compound; symmetry; system; functional; remark; result
TiTaSi2; P-6m2; neutral Si monovacancy, 36-atom supercell, referenced to the pure elements; r²SCAN; doubtful; formation energy 1.44 eV
NiSe2; Pa-3; neutral Ni-on-Se antisite defect, 24-site supercell; GGA-PBE; -; density of states within about 0.4 eV of the Fermi level 0.695 states/eV per atom
wurtzite InN; P63mc; neutral N interstitial, 36-atom cell, N-rich; PET-OMat-S (machine-learned potential); -; formation energy 3.12 eV
wurtzite SnC(10-10) surface; -; d_slab = 6.1 Å, hydrogen termination; PW91; doubtful: it includes the strain energy of another functional's geometry; surface energy relative to the bulk and H2 molecules -0.309 J/m²
PdNiAg2; Pmmm; -; EAM (force field); without LO-TO splitting; highest zone-center phonon 210 cm⁻¹
PtNiTe2; R3m; -; GGA-PBE; -; density of states within about 0.4 eV of the Fermi level 0.515 states/eV per atom
Heusler LiNi2Sn(110) surface; -; 6.4 Å slab; PET-OMat-S (machine-learned potential); -; surface energy 1.08 J/m²
CaCrF4; I4/mcm; neutral Cr monovacancy, 24-site supercell; LDA; -; theoretical gap between filled and empty levels 0.297 eV
NaAgPdH4; I-4m2; -; r²SCAN; doubtful: the cell and its end members may not have kept one structure; energy of mixing from Na2PdH4 and Ag2PdH4 in the I4/mmm structure 15.78 meV/atom
InAlO3; P63/mmc; Mg substituting for Al, 1 in 6; PBE+D3(BJ); -; "theoretical widest gap near the Fermi level 2.124 eV; theoretical gap between filled and empty levels 0.000 eV"
RuPd4AlI2; I4/mmm; neutral I monovacancy, 32-atom supercell, referenced to the pure elements; GGA-PBE; doubtful: it includes the strain energy of another functional's geometry; formation energy 1.17 eV
antifluorite Na2Se; Fm-3m; -; HSE06@PBE; -; theoretical band gap 2.84 eV
Pd3Ni(001) surface; C2/c; 4.4 Å slab; MACE-MPA-0 (machine-learned potential); -; surface energy 1.37 J/m²
SnGe2(001) surface; C2/m; d_slab = 10.8 Å, hydrogen termination; GGA-PBEsol; -; "distance between the film's outermost nuclei other than H 10.34 Å; shortest distance between two atoms other than H 2.452 Å"
VSnSe4; P2/m; sheet, 2 layers; PBE+D3(BJ); -; "mean distance to the nearest neighbour 2.533 Å; height between the outermost atoms 8.971 Å; mean spacing of the layers 5.816 Å"
WMoO6; P4mm; -; GGA-PBEsol; -; "lattice constant a 5.304 Å; lattice constant c 3.963 Å; density 5.596 g/cm³; mean distance to the nearest neighbour 1.817 Å; mean distance from W to its 5 nearest neighbours 1.874 Å"
InGaSb2(11-20) surface; P3m1; 8.9 Å slab; GGA-PBE; doubtful: it includes the strain energy of another functional's geometry; surface energy 0.29 J/m²
HfSn3Si2Ge2O16; Pmm2; -; vdW-DF-cx; -; hole mass (harmonic mean over directions) 1.442 m_e
ReO3-type WO3; -; neutral W monovacancy, 32-site supercell; GGA-PBEsol; -; "net spin moment of the cell 6.001 μB; largest spin moment on one atom 0.706 μB"
W4Se7S; R3m; 2D slab, 1 layer thick; r2SCAN+D3(BJ); doubtful; electron affinity 3.59 eV
LaYO3; R32; neutral La-on-Y antisite defect, 40-atom supercell, referenced to the pure elements; AM05; doubtful: it includes the strain energy of another functional's geometry; formation energy 0.41 eV
TiNbGe4(110) surface; F222; 8.6 Å slab; r²SCAN; doubtful: it includes the strain energy of another functional's geometry; surface energy 1.84 J/m²
MnP-type CrP(001) surface; -; 8.9 Å slab; GGA-PBE; doubtful; magnetic moment 0.40 μB per atom
LiBi; P4/mmm; (110) surface, 14.2 Å film; LDA; -; work function 3.91 eV